{"compound": "Ir2 Pt1 Si4 Ti1", "space_group": "Pm, no. 6", "system": "-3% strain applied along the [001] axis", "method": "PBEsol", "density of states within about 0.2 eV of the Fermi level [states/eV per atom]": 0.422, "energy relative to the unstrained cell [meV/atom]": 6.801, "uniaxial stress, positive in tension [GPa]": -4.816}